First-principles data

Formula  System  Theory  V–O distance to the aqua ligand [Å]
[V(H2O)6]²⁺(aq)  octahedral, quartet  B3LYP-D4/C-PCM with no outer waters  2.156